With hybrid DFT (HSE06), we obtain for a sheet of Hf4S3Te5 (remark: doubtful: the step to a band edge, which was taken from another method's bands, may not hold here) a calculated band gap of 0.00 eV. With PBE+D3(BJ), we obtain for a Sb dopant on a Se site (SbSe) (site 3 of 4) in Hf3Se8Zr [P2/m] (1 in 16) an a of 6.450 angstrom, a unit-cell edge length b of 3.705 angstrom, a lattice parameter c of 12.20 angstrom, a mean distance between the dopant and its 3 nearest neighbours of 2.913 angstrom and a ΔV_atom/V_atom of -0.068 %. With DFT-PBEsol, we obtain for Si8GeC3 [Pm] (remark: doubtful: the cell and its end members may not have kept one structure) a formation energy referenced to the Pm phases of Si2C and Si2Ge of -27.75 meV/atom. Calculations on neutral Zn on the Cd site (ZnCd) in BeCdS4Zn2 [P3m1] (32-atom cell, from the pure elements) with vdW-DF-C09 (remark: doubtful: it includes the strain energy of another functional's geometry) yield an energy of formation of -0.68 eV. With hybrid DFT (HSE06), we obtain for HfSiTe4 [Cmc21] a calculated minimum direct energy gap of 1.107 eV. Calculations on neutral interstitial O (O_i) in Al2AsInP2 [P3m1] (24-atom cell, from the pure elements) with DFT (r2SCAN) (remark: doubtful: it includes the strain energy of another functional's geometry) yield an energy of formation of -2.27 eV. Calculations on a Zr dopant on a Hf site (ZrHf) in HfN5Ti4 [R-3m] (1 in 4) with DFT (r2SCAN) yield a mean density of states in a window of roughly ±0.4 eV centred on EF of 0.388 states/eV per atom. Calculations on Hf3N4Zr [Pm-3m] with PET-OMat-S (machine-learned potential) yield a VRH shear modulus G of 133.8 GPa, a Hill Young's modulus EH of 340.9 GPa, an elastic tensor component C11 of 513.3 GPa, an elastic tensor component C12 of 120.9 GPa, an elastic tensor component C44 of 103.1 GPa and a ν (Hill average) of 0.274.